We ran r2SCAN shifted to the HSE06 gap on ZnTi(SO4)3 (space group R3c) and found that its static index of refraction (electronic only) is 1.74, its high-frequency relative permittivity is 3.01, its refractive index at a wavelength of 589 nm is 1.78, its static electronic birefringence is 0.008, its birefringence at 589 nm is 0.011 and its Abbe number (νd) is 21.